DFT results

With RPBE on rescaled r2SCAN geometries, we obtain for an unsupported 0.75-nm-thick nanosheet with (100) faces, made of cubic RuAl [Pm$\bar{3}$m] (5 atomic planes, Al termination on each side, ordered H adsorption on the top surface at 5.6 atoms nm⁻², [010] transport at 300 K) (remark: not checked against measurements) a conductance per unit width in the ballistic limit (Fermi energy shifted by -0.2 eV) of 7.80 G₀/nm, a conductance per unit width in the ballistic limit (Fermi energy shifted by -0.1 eV) of 5.70 G₀/nm, a conductance per unit width in the ballistic limit (Fermi energy shifted by +0.1 eV) of 4.28 G₀/nm and a conductance per unit width in the ballistic limit (Fermi energy shifted by +0.2 eV) of 4.14 G₀/nm.
Calculations on an unsupported 2.35-nm-thick nanosheet with (0001) faces, made of hexagonal Ru [P6$_{3}$/mmc] (11 monolayers, 300 K, transport along [11$\bar{2}$0]) with PBEsol + non-self-consistent spin-orbit coupling on rescaled r2SCAN geometries (remark: not checked against measurements) yield a conductance per unit width in the ballistic limit (Fermi energy shifted by -0.2 eV) of 44.5 G₀/nm, a conductance per unit width in the ballistic limit (Fermi energy shifted by -0.1 eV) of 44.3 G₀/nm, a conductance per unit width in the ballistic limit (Fermi energy shifted by +0.1 eV) of 48.3 G₀/nm and a conductance per unit width in the ballistic limit (Fermi energy shifted by +0.2 eV) of 49.3 G₀/nm.
With r²SCAN, we obtain for an unsupported 1.42-nm-thick nanosheet with (111) faces, made of cubic Al$_{3}$Sc [Pm$\bar{3}$m] (6 monolayers, 300 K, transport along [1$\bar{2}$1]) (remark: not checked against measurements) a conductance per unit width in the ballistic limit (Fermi energy shifted by -0.2 eV) of 8.65 G₀/nm, a conductance per unit width in the ballistic limit (Fermi energy shifted by -0.1 eV) of 6.95 G₀/nm, a conductance per unit width in the ballistic limit (Fermi energy shifted by +0.1 eV) of 7.05 G₀/nm and a conductance per unit width in the ballistic limit (Fermi energy shifted by +0.2 eV) of 6.61 G₀/nm.
Calculations on an unsupported 0.42-nm-thick nanosheet with (111) faces, made of cubic RuSi [Pm$\bar{3}$m] (5 atomic planes, both outermost planes Si, [1$\bar{2}$1] transport at 300 K) with PBEsol on rescaled r2SCAN geometries (remark: not checked against measurements) yield a ballistic conductance normalised to width of 4.88 G₀/nm, an area-normalized ballistic conductance of 0.900 ×10¹⁵ S/m², a (G$_{bal}$/A)/(G$_{bal}$/A)_bulk of 1.98 and an electrical conductivity normalized to the bulk value for the same constant relaxation time of 1.21.
With RPBE on rescaled r2SCAN geometries, we obtain for an unsupported 0.9-nm-thick nanosheet with (0001) faces, made of hexagonal Pd$_{2}$Si [P$\bar{6}$2m] ([1$\bar{1}$00] transport at 300 K, slab of 5 atomic layers, each face cut at a mixed Pd–Si layer 1.75 Å above the next such layer) (remark: not checked against measurements) a ballistic conductance normalised to width of 3.79 G₀/nm, an area-normalized ballistic conductance of 0.324 ×10¹⁵ S/m², a (G$_{bal}$/A)/(G$_{bal}$/A)_bulk of 0.913 and an electrical conductivity normalized to the bulk value for the same constant relaxation time of 0.843.
Calculations on an unsupported 0.88-nm-thick nanosheet with (110) faces, made of cubic Cu [Fm$\bar{3}$m] (7 monolayers, 300 K, transport along [1$\bar{1}$0]) with r²SCAN (remark: not checked against measurements) yield a conductance per unit width in the ballistic limit (Fermi energy shifted by -0.2 eV) of 13.5 G₀/nm, a conductance per unit width in the ballistic limit (Fermi energy shifted by -0.1 eV) of 13.0 G₀/nm, a conductance per unit width in the ballistic limit (Fermi energy shifted by +0.1 eV) of 13.8 G₀/nm and a conductance per unit width in the ballistic limit (Fermi energy shifted by +0.2 eV) of 13.9 G₀/nm.
Calculations on an unsupported 1.21-nm-thick nanosheet with (110) faces, made of cubic Rh [Fm$\bar{3}$m] (9 monolayers, 300 K, transport along [1$\bar{1}$0]) with PBEsol + non-self-consistent spin-orbit coupling on rescaled r2SCAN geometries (remark: not checked against measurements; functionals differ widely on its moments) yield a conductance per unit width in the ballistic limit (Fermi energy shifted by -0.2 eV) of 24.3 G₀/nm, a conductance per unit width in the ballistic limit (Fermi energy shifted by -0.1 eV) of 25.3 G₀/nm, a conductance per unit width in the ballistic limit (Fermi energy shifted by +0.1 eV) of 25.1 G₀/nm and a conductance per unit width in the ballistic limit (Fermi energy shifted by +0.2 eV) of 26.2 G₀/nm.
With RPBE on rescaled r2SCAN geometries, we obtain for an unsupported 1.31-nm-thick nanosheet with (100) faces, made of cubic CoSi [P2$_{1}$3] (thickness: 24 atomic layers, termination on both faces: Co/Si cut 0.87 Å above the next Co/Si layer, temperature: 300 K, current direction: more conductive in-plane <100>) (remark: not checked against measurements; functionals differ widely on its moments) a conductance per unit width in the ballistic limit (Fermi energy shifted by -0.2 eV) of 4.56 G₀/nm, a conductance per unit width in the ballistic limit (Fermi energy shifted by -0.1 eV) of 4.44 G₀/nm, a conductance per unit width in the ballistic limit (Fermi energy shifted by +0.1 eV) of 4.58 G₀/nm and a conductance per unit width in the ballistic limit (Fermi energy shifted by +0.2 eV) of 4.13 G₀/nm.